Computed values

bare (11$\bar{2}$0) face of 4H-SiC, C atom (bonded to 3 H and N; the higher in binding energy of 2 such) of intact adsorbed SiMe3(NMe2), coverage 0.93 × 10¹⁴ cm⁻² / HSE06 ΔSCF on r2SCAN+rVV10 geometries (remark: its lab check passed, but had no case like this; at best metastable, as a reacted form is lower) / C 1s BE (vs. E$_{vac}$ of the adsorbate-free surface, one-point calibration to experiment) 291.33 eV / C 1s core-level shift with respect to the substrate line 3.44 eV
hydroxylated monoclinic HfO$_{2}$ ($\bar{1}$11) facet with 2.3 terminal OH and 2.3 μ-OH groups per nm², C atom (in C8H20N2OTa; bonded to 3 H and C; C-C 1.52 Å; one of 2 alike) of the adsorbed product of the step O-Ta(NtBu)(NEt2)2* + H2O → O-Ta(NtBu)(NEt2)(OH)* + HNEt2 (earlier: Ta(NtBu)(NEt2)3 binds at O-H and loses NEt2 as HNEt2), coverage 0.76 × 10¹⁴ cm⁻² / HSE06 ΔSCF on r2SCAN+rVV10 geometries (remark: its lab check passed, but had no case like this; the product may have lower forms) / C 1s BE (vs. E$_{vac}$ of the adsorbate-free surface, one-point calibration to experiment) 290.26 eV
amorphous Al$_{2}$O$_{3}$ surface at a coverage of 7.2 OH per nm², C atom (in a molecule with no bond to the surface; bonded to 3 H and Hf; one of 2 alike) of intact adsorbed HfCp2Me2, coverage 0.90 × 10¹⁴ cm⁻² / r2SCAN ΔSCF on r2SCAN+rVV10 geometries (remark: its lab check passed, but had no case like this; one small patch, and a learned potential made the glass; the surface is metastable, as it has a lower form) / C 1s BE (vs. E$_{vac}$ of the adsorbate-free surface, one-point calibration to experiment) 287.81 eV
bare (0001) β-Si$_{3}$N$_{4}$, C atom (in C3H7O; bonded to 3 H and C; C-C 1.52 Å) of reacted iPrOH (split into C3H7O (on Si) and H (on N)), coverage 0.67 × 10¹⁴ cm⁻² / HSE06 ΔSCF on r2SCAN+rVV10 geometries (remark: its lab check passed, but had no case like this; the surface is metastable, as it has a lower form; other products may be lower) / C 1s BE (vs. E$_{vac}$ of the adsorbate-free surface, one-point calibration to experiment) 290.07 eV
bare Mo(110) surface, C atom (bonded to 2 H and 2 C) of intact adsorbed Si(nPr)(OMe)3, coverage 0.65 × 10¹⁴ cm⁻² / RPBE ΔSCF on r2SCAN+rVV10 geometries (remark: its lab check passed, but had no case like this; at best metastable, as a reacted form is lower; the hole is probably overscreened in this small cell; a charge-transfer final state, so the main line may lie higher) / C 1s core-level binding energy (CLBE, Fermi-level reference, aligned to one measured peak) 286.56 eV
bare Ir(111) surface, C atom (bonded to 3 H and C; one of 6 alike) of intact adsorbed W(NtBu)2(NMe2)2, coverage 0.63 × 10¹⁴ cm⁻² / RPBE ΔSCF on r2SCAN+rVV10 geometries (remark: its lab check passed, but had no case like this; a charge-transfer final state, so the main line may lie higher) / C 1s core-level binding energy (CLBE, Fermi-level reference, aligned to one measured peak) 284.92 eV
monoclinic ZrO$_{2}$($\bar{1}$11) hydroxylated to 4.5 bridged OH groups/nm², C atom (in C12H10Co2O6; bonded to O and Co; one of 5 alike) of reacted dicobalt hexacarbonyl tert-butylacetylene (rearranged), coverage 0.75 × 10¹⁴ cm⁻² / PBEsol ΔSCF on r2SCAN+rVV10 geometries (remark: its lab check passed, but had no case like this; other products may be lower; less sure, as electrons probably drifted into a level that the hole pulls down) / C 1s BE (vs. E$_{vac}$ of the adsorbate-free surface, one-point calibration to experiment) 292.33 eV
bare θ-TaN(0001), ending in Ta, C atom (in C4H12NSi; bonded to 3 H and N; C-N 1.46 Å) of reacted SiMe2(NMe2)2 (split into C4H12NSi (on Ta) and C2H6N (on Ta)), coverage 1.12 × 10¹⁴ cm⁻² / r2SCAN ΔSCF on r2SCAN+rVV10 geometries (remark: its lab check passed, but had no case like this; the surface is metastable, as it has a lower form; other products may be lower) / C 1s core-level binding energy (CLBE, Fermi-level reference, aligned to one measured peak) 285.76 eV
α-cristobalite SiO$_{2}$(101) with 4.9 Q³ silanols/nm², C atom (in C5H5MgO3; bonded to H and 2 C; C-C 1.34 to 1.49 Å) of the adsorbed product of the step O-Mg(C5H5)* + O3 → O-Mg(C5H5O3)* (earlier: MgCp2 binds at O-H and loses Cp as CpH), coverage 0.61 × 10¹⁴ cm⁻² / PBEsol ΔSCF on r2SCAN+rVV10 geometries (remark: its lab check passed, but had no case like this; the product may have lower forms) / C 1s BE (vs. E$_{vac}$ of the adsorbate-free surface, one-point calibration to experiment) 288.71 eV
bare (100)-oriented germanium surface with asymmetric dimers in a primitive (2×2) pattern, C atom (bonded to 3 H and Al; one of 2 alike) of intact adsorbed AlMe2Cl, coverage 0.78 × 10¹⁴ cm⁻² / PBEsol ΔSCF on r2SCAN+rVV10 geometries (remark: its lab check passed, but had no case like this; at best metastable, as a reacted form is lower) / C 1s BE (vs. E$_{vac}$ of the adsorbate-free surface, one-point calibration to experiment) 288.14 eV
pristine InAs(110), C atom (in C2H6N; bonded to 3 H and N; one of 2 alike) of the adsorbed product of the step Hf(NMe2)4 → Hf(NMe2)3* + NMe2*, coverage 0.64 × 10¹⁴ cm⁻² / r2SCAN ΔSCF on r2SCAN+rVV10 geometries (remark: its lab check passed, but had no case like this; the product may have lower forms) / C 1s BE (vs. E$_{vac}$ of the adsorbate-free surface, one-point calibration to experiment) 289.40 eV
bare Pt(111), C atom (in CH3; bonded to 3 H, and to Pt of the surface; one of 3 alike) of the adsorbed product of the step AlMe2* → AlMe* + Me* (earlier: AlMe3 monomer dissociates at its bond to Me), coverage 0.94 per nm² / RPBE ΔSCF on r2SCAN+rVV10 geometries (remark: its lab check passed, but had no case like this; one Me had left the Al atom beforehand, which the equation doesn't show; the program warned about the relaxation's electronic state; the product may have lower forms) / C 1s core-level binding energy (CLBE, Fermi-level reference, aligned to one measured peak) 282.96 eV
bare NiSi(010), in the setting Pnma, whose b is the shortest axis, C atom (bonded to 3 H and C; one of 2 alike) of intact adsorbed SiH3(NEt2), coverage 0.89 per nm² / PBEsol ΔSCF on r2SCAN+rVV10 geometries (remark: its lab check passed, but had no case like this; the thin slab distorts; the surface is metastable, as it has a lower form) / C 1s core-level binding energy (CLBE, Fermi-level reference, aligned to one measured peak) 285.07 eV
W(110)/m-HfO$_{2}$(010)/W(110) stack with 5.6 extra O atoms per nm², added C atom (bonded to 3 W at 2.03 to 2.54 Å and 2 Hf at 2.23 to 2.36 Å; 1.5 Å outside the electrode's outer plane) at C on O's site (1.5 Å outside the electrode's outer plane) in a stack / r2SCAN ΔSCF (remark: atoms' shifts narrowly missed their lab check; one small model of the interface; the oxide's binding energies are probably too high) / C 1s XPS peak position in binding energy (E$_{F}$ = 0, calibrated to one measured peak) 282.26 eV
bare Pd(111) surface, C atom (bonded to O and 2 C, and to Pd of the surface; C-O 1.33 Å, C-C 1.47 to 1.53 Å, C-surface Pd 2.12 Å) of intact adsorbed hexafluoroacetylacetone (enol), coverage 0.95 × 10¹⁴ cm⁻² / r2SCAN ΔSCF on r2SCAN+rVV10 geometries (remark: its lab check passed, but had no case like this) / C 1s core-level binding energy (CLBE, Fermi-level reference, aligned to one measured peak) 285.61 eV
pristine anatase TiO$_{2}$(101), C atom (bonded to 2 H, C and Ga; one of 3 alike) of intact adsorbed GaEt3, coverage 0.86 × 10¹⁴ cm⁻² / HSE06 ΔSCF on r2SCAN+rVV10 geometries (remark: its lab check passed, but had no case like this) / C 1s BE (vs. E$_{vac}$ of the adsorbate-free surface, one-point calibration to experiment) 288.49 eV
clean (111) facet of bixbyite-structured In$_{2}$O$_{3}$, C atom (bonded to H and 2 C) of intact adsorbed acetylacetone (enol), coverage 0.56 × 10¹⁴ cm⁻² / PBEsol ΔSCF on r2SCAN+rVV10 geometries (remark: at best metastable, as a reacted form is lower) / C 1s BE (vs. E$_{vac}$ of the adsorbate-free surface, one-point calibration to experiment) 288.79 eV
bare Cu(111) surface, C atom (bonded to 3 H and Si; one of 3 alike) of intact adsorbed SiMe3(OH), coverage 1.14 × 10¹⁴ cm⁻² / PBEsol ΔSCF on r2SCAN+rVV10 geometries (remark: its lab check passed, but had no case like this; the hole is probably overscreened in this small cell) / C 1s core-level binding energy (CLBE, Fermi-level reference, aligned to one measured peak) 284.20 eV
0.25 ML O(hcp)/Ru(0001)-(2×2), C atom (bonded to H, 2 C and Pt) of intact adsorbed Pt(MeCp)Me3, coverage 0.99 × 10¹⁴ cm⁻² / RPBE ΔSCF on r2SCAN+rVV10 geometries (remark: its lab check passed, but had no case like this; partly dissociated, with a bond stretched by over 18%) / C 1s core-level binding energy (CLBE, Fermi-level reference, aligned to one measured peak) 283.65 eV
AlN(0001) surface with three F atoms per four surface Al atoms, C atom (bonded to 3 H and N; C-N 1.49 Å) of intact adsorbed HNMe2, coverage 1.00 × 10¹⁴ cm⁻² / r2SCAN ΔSCF on r2SCAN+rVV10 geometries (remark: its lab check passed, but had no case like this; the slab has an unscreened polarization field; the slab's own field lowers the top's lines by roughly 0.55 eV against the substrate's; a bond of the surface opens) / C 1s BE (vs. E$_{vac}$ of the adsorbate-free surface, one-point calibration to experiment) 291.70 eV
bare Ni(111), C atom (in C2H6N; bonded to 3 H and N; one of 2 alike) of the adsorbed product of the step Ti(NMe2)4 → Ti(NMe2)3* + NMe2*, coverage 1.20 per nm² / PBEsol ΔSCF on r2SCAN+rVV10 geometries (remark: its lab check passed, but had no case like this; the product may have lower forms) / C 1s core-level binding energy (CLBE, Fermi-level reference, aligned to one measured peak) 284.97 eV
hydroxyl-covered hexagonal La$_{2}$O$_{3}$(0001) bearing 10.0 OH groups per square nanometer, C atom (bonded to 3 H and C) of intact adsorbed acetic acid, coverage 0.83 × 10¹⁴ cm⁻² / PBEsol ΔSCF on r2SCAN+rVV10 geometries (remark: its lab check passed, but had no case like this; one of several forms of this termination; the surface is metastable, as it has a lower form; at best metastable, as a reacted form is lower; a bond of the surface opens; a little less sure, as it converged slowly) / C 1s BE (vs. E$_{vac}$ of the adsorbate-free surface, one-point calibration to experiment) 288.92 eV
Y$_{2}$O$_{3}$(111) (bixbyite, hydroxylated, bridging OH: 3.1 nm⁻²), C atom (in C2F3O2; bonded to 3 F and C) of the adsorbed product of the step OH* + CF3COOH → O2CCF3* + H2O, coverage 0.52 × 10¹⁴ cm⁻² / PBEsol ΔSCF on r2SCAN+rVV10 geometries (remark: its lab check passed, but had no case like this; the product may have lower forms; less sure, as electrons probably drifted into a level that the hole pulls down) / C 1s BE (vs. E$_{vac}$ of the adsorbate-free surface, one-point calibration to experiment) 296.85 eV
bare Ti(0001), C atom (in C4H10NSi; bonded to 2 H and Si, and to 2 Ti of the surface) of reacted SiMe2(NMe2)2 (split into C4H10NSi (on Ti), 2 × H (on Ti) and C2H6N (on Ti)), coverage 0.84 per nm² / RPBE ΔSCF on r2SCAN+rVV10 geometries (remark: its lab check passed, but had no case like this; other products may be lower) / C 1s core-level binding energy (CLBE, Fermi-level reference, aligned to one measured peak) 283.72 eV
pristine GaN(10$\bar{1}$0), C atom (bonded to 3 H and Pt; C-Pt 2.04 Å; one of 2 alike) of intact adsorbed Pt(MeCp)Me3, coverage 1.01 × 10¹⁴ cm⁻² / PBEsol ΔSCF on r2SCAN+rVV10 geometries (remark: its lab check passed, but had no case like this; partly dissociated, with a bond stretched by over 18%; at best metastable, as a reacted form is lower) / C 1s BE (vs. E$_{vac}$ of the adsorbate-free surface, one-point calibration to experiment) 288.99 eV
W(110), with half a layer of O in threefold hollows (2×1), C atom (in C6H14N; bonded to 3 H and C; one of 4 alike) of the adsorbed product of the step SiH3(NiPr2) → SiH3* + NiPr2*, coverage 0.88 per nm² / RPBE ΔSCF on r2SCAN+rVV10 geometries (remark: its lab check passed, but had no case like this; the product may have lower forms) / C 1s core-level binding energy (CLBE, Fermi-level reference, aligned to one measured peak) 284.40 eV
bare Co(0001), C atom (bonded to 2 H, C and Al; C-C 1.53 Å, C-Al 2.03 Å) of intact adsorbed AlEt3, coverage 1.19 per nm² / RPBE ΔSCF on r2SCAN+rVV10 geometries (remark: its lab check passed, but had no case like this; partly dissociated, with a bond stretched by over 18%; at best metastable, as a reacted form is lower) / C 1s core-level binding energy (CLBE, Fermi-level reference, aligned to one measured peak) 283.23 eV
fluorinated ZnO(10$\bar{1}$0) (wurtzite) with F at 11.9 per nm², C atom (bonded to H, N and C; one of 2 alike) of intact adsorbed pyridine, coverage 0.75 × 10¹⁴ cm⁻² / HSE06 ΔSCF on r2SCAN+rVV10 geometries (remark: its lab check passed, but had no case like this; the surface is metastable, as it has a lower form; a bond of the surface opens) / C 1s BE (vs. E$_{vac}$ of the adsorbate-free surface, one-point calibration to experiment) 292.67 eV
pristine RuAl(110), C atom (bonded to H and 2 C, and to Ru of the surface) of intact adsorbed (2,4-dimethylpentadienyl)(ethylcyclopentadienyl)ruthenium, coverage 1.00 × 10¹⁴ cm⁻² / r2SCAN ΔSCF on r2SCAN+rVV10 geometries (remark: its lab check passed, but had no case like this; partly dissociated, with a bond stretched by over 18%) / C 1s core-level binding energy (CLBE, Fermi-level reference, aligned to one measured peak) 284.12 eV
bare diamond(100), with symmetric dimers (2×1), surface C atom (bonded to H and 3 C; 0.1 Å above the adsorbate-free surface's top heavy atom) beside reacted EtSH (split into C2H5S (on C) and H (on C)), coverage 0.99 per nm² / PBEsol ΔSCF on r2SCAN+rVV10 geometries (remark: its lab check passed, but had no case like this; other products may be lower) / C 1s BE (vs. E$_{vac}$ of the adsorbate-free surface, one-point calibration to experiment) 290.53 eV / C 1s core-level shift with respect to the substrate line -0.53 eV
H:Si$_{0.5}$Ge$_{0.5}$(100)-(2×1) with both atoms of every dimer singly H-terminated, C atom (in C9H17N2Zr; bonded to 3 H and N; one of 4 alike) of the adsorbed product of the step Si-H* + ZrCp(NMe2)3 → Si-Zr(C5H5)(NMe2)2* + HNMe2, coverage 0.82 × 10¹⁴ cm⁻² / HSE06 ΔSCF on r2SCAN+rVV10 geometries (remark: its lab check passed, but had no case like this; one random arrangement of the alloy; the product may have lower forms) / C 1s BE (vs. E$_{vac}$ of the adsorbate-free surface, one-point calibration to experiment) 290.45 eV